Calculated properties

According to r²SCAN, ScGaO3 (space group C2/m) (remark: doubtful: it includes the strain energy of another functional's geometry) has a ΔE_f of -3.00 eV atom⁻¹.
According to GGA-PBE, a thallium atom occupying a cadmium lattice site (TlCd) in Lu2CdS4 (space group No. 141) (1/4 substitution) (remark: doubtful) has a total spin magnetic moment of the cell of 0.099 μB and a largest single-site spin moment (m_max) of 0.021 μB.
At the GGA-PBE level, ordered Ge0.375Sn0.25Si0.375 (space group No. 8) shows an average distance between Si and its 4 nearest neighbours of 2.489 Å and an average distance between Sn and its 4 nearest neighbours of 2.646 Å.
According to GGA-PBE, a carbon atom occupying a nitrogen lattice site (CN) (site 1 of 2) in Ti4N4SO (space group No. 8) (1/12 substitution) has a total spin magnetic moment of the cell of 1 μB and a largest single-site spin moment (m_max) of 0.317 μB.
At the r²SCAN level, an isolated sheet of TaNbW2S8 shows a work function φ of 6.04 eV.
In the lab, VO2 (P21/c) shows a work function of 4.81 eV. According to RPBE, a tetragonal rutile VO2(001) slab (film thickness 7.1 Å) has a work function φ of 4.78 eV.
According to GGA-PBEsol, a slab model of the (110) surface of BeFeNiSi (≈8 Å thick, Be → Mg substitution at the outermost Be sites) (remark: doubtful) has a net magnetization of 0.11 μB/atom.
At the WC level, a (10-11)-oriented surface of lonsdaleite (C) (space group No. 194) (4.8 Å thick hydrogen-passivated film) shows a CBM depth below vacuum of 0.81 eV.
According to GGA-PBE, a hR6-CaSi2(11-20) slab (film thickness 3.9 Å) has an electronic density of states near the Fermi level (within about 0.2 eV) of 0.481 states/eV per atom.
According to SevenNet-l3i5 (machine-learned potential), Mg4ZnCdO6 (space group Cm) has a compression modulus of 111 GPa.
At the PET-OMat-S+D3(BJ) (machine-learned potential) level, a neutral nitrogen vacancy (VN) (site 5 of 16) in ordered Si2.25Ge0.75N4 (space group No. 1) (28-atom supercell, elemental reference states) shows an E_f of 4.25 eV.
At the r²SCAN level, a neutral sulfur vacancy (VS) (next to 6 Mg) in ordered Mg0.75Cd0.25S (space group No. 221) (32-atom supercell, elemental reference states) (remark: doubtful: it includes the strain energy of another functional's geometry) shows an E_f of 4.83 eV.
According to LDA, a HfMoN2(11-20) slab (space group No. 187) (film thickness 7.2 Å) has a work function φ of 3.58 eV.
According to GGA-PBEsol, neutral interstitial fluorine (F_i) in wurtzite MgTe (simulation box of 36 atoms) has a largest atomic shift in the host crystal of 0.647 Å.
At the r²SCAN level, Fe4Co3NiAl8 (space group No. 221) shows a cell volume per atom of 11.4 Å3/atom.
At the PET-OMat-S (machine-learned potential) level, a Mg3Lu(111) slab (space group No. 221) (film thickness 10.4 Å) shows a γ_surf of 0.77 J/m^2.